Simulation summary

compound; space group; system; theory; remark; result
WSi2; No. 139; vacancy-assisted aluminum migration, on the Si sublattice, in a pair with one Si vacancy; DFT (r2SCAN); "this method missed its lab check; may not be converged with the cell's size"; extrinsic diffusion activation energy (fixed vacancy concentration) 0.86 eV
gas-phase reaction Ge(hmds)2 + H2O → Ge(hmds)(OH) + SiMe3(NHSiMe3); -; hmds: bis(trimethylsilyl)amido; PBE0-D3(BJ); "not checked against measurements; the barrier from the reactants' complex may be much higher"; "Δ‡H (one step, 298 K, from separated reactants) 6.1 kJ mol⁻¹; entropy of the transition state relative to the separated reactants at 298 K and 1 bar, single step -166 J/(mol K)"
amorphous SiO2 with 4.1 OH/nm²; -; "reaction O-H* + AlMe2(OiPr) → O-AlMe2* + iPrOH (AlMe2(OiPr) = isopropoxodimethylaluminium) at a full inhibitor layer of (dimethylamino)trimethylsilane (bound by SiMe3(NMe2) + H* → SiC3H9* + C2H7N; 2.8 per nm²), less one molecule per cell,, 1.45 nm² periodic slab model"; HSE06-D3(BJ)//r2SCAN+rVV10; "not checked against measurements; one patch of a glass that a learned potential made; the slab has a lower form"; "reaction energy before product desorption, relative to the separated reactants -1.47 eV; reaction energy to the fully separated products, referenced to the separated reactants -0.86 eV"
(benzene)(1,3-cyclohexadiene)ruthenium adsorbed on bare TiN(100); -; molecular adsorbate, areal density 0.86 nm⁻²; rev-vdW-DF2; partly dissociated, with a bond stretched by over 18%; shortest bond length between an Ru atom of the adsorbate and an N atom of the surface 2.07 Å
Σ73 (830)[001] symmetric tilt grain boundary in fcc Ir; -; -; DFT (r2SCAN); this method missed its lab check; "grain boundary energy 1.877 J/m²; interface excess volume per area 0.42 Å"
decomposition of adsorbed SiBr2I2 to adsorbed SiBrI2 and adsorbed Br on the silicon-terminated (10-11) face of hexagonal MoSi2; -; -; optB88-vdW//rev-vdW-DF2; "not checked against measurements; the surface itself rearranges"; reaction energy at infinite separation of the adsorbed species -1.27 eV
the gas-phase reaction Ti(N(CH3)2)4 → Ti(CH3NCH2)(N(CH3)2)2 + HN(CH3)2; -; -; ωB97M-V//PBE0-D3(BJ); not checked against measurements; 298 K enthalpy of reaction 198.9 kJ mol⁻¹
thermal TiAl ALD on the Al-terminated (110) face of γ-TiAl with Ti(CH3)Cl3 as the first reactant, AlI3 as the second and H2 as the third; -; doses: 10 Pa for 2 s then 100 Pa for 10 s then 100 Pa for 10 s, with 5 s purges; a mean-field microkinetic model on r2SCAN+rVV10//rev-vdW-DF2 (worse than guessing on published processes); "this model missed its lab check; growth from the precursor alone may be false; the model has no sink for the precursor's carbon, so any that stays limits growth; saturation is unsure, as dense layers rebuild the surface; the slab's lower magnetic state isn't used; no growth of TiAl, with solid TiC favoured; that may be false, as this functional puts deposition too far uphill; the precursor alone deposits more if its residues can form a compound; not yet steady; the outcome rests on a by-product's vapour pressure, which is very unsure"; "net number of Al atoms deposited per unit area per cycle at 200 °C -0.016 atoms/nm²; net number of Ti atoms deposited per unit area per cycle at 200 °C -0.016 atoms/nm²"
gas-phase reaction cyclo[C(CH3)(SiI3)CHCHCHCH] → MeCp + SiI3; -; -; ωB97M-V//PBE0-D3(BJ); not checked against measurements; 298 K enthalpy of reaction 268.4 kJ mol⁻¹
Y,Ge-codoped t-ZrO2 (P42/nmc) with 6.25% Y and 3.12% Ge on the cation sublattice and 1.56% of O sites vacant for charge compensation; -; zero external stress, random alloy modelled by one Zr29Y2GeO63 SQS; DFT-LDA; the same calculation in r2SCAN+rVV10 missed its lab check; "mean static relative permittivity at constant strain 32.4; smallest principal static relative permittivity, strain-clamped 24.0; second-largest principal static permittivity at constant strain 34.5; largest principal static ε_r at constant strain 38.7"
(2×2)-O_hcp/Ru(0001) at θ_O = 0.25; -; N atom (bonded to H, C and N) of intact adsorbed benzotriazole, at a coverage of 0.99/nm²; r2SCAN ΔSCF on r2SCAN+rVV10 geometries; not checked against measurements; "core-level N 1s binding-energy shift (relative to N bonded to H, C and N in gaseous benzotriazole, after adding the adsorbate-free surface's work function) -1.20 eV; initial-state part of the N 1s shift (relative to N bonded to H, C and N in gaseous benzotriazole, after adding the adsorbate-free surface's work function) 1.63 eV; final-state (screening) part of the N 1s shift (relative to N bonded to H, C and N in gaseous benzotriazole, after adding the adsorbate-free surface's work function) -2.83 eV"
pristine α-Al2O3(0001); -; ordered monolayer of the sulfonic acid C10H5F17O3S (R-SO3H → RSO3* + H*, R = 1H,1H,2H,2H-perfluorodecyl, H* on a surface anion), areal density 2.56 nm⁻², 1-molecule supercell; rev-vdW-DF2; not checked against measurements; "monolayer formation energy per molecule from the uncoated substrate and the vapor (negative values favorable) -3.39 eV; grafting energy per unit area from the vapour onto the ungrafted surface (negative = favourable) -8.7 eV/nm²"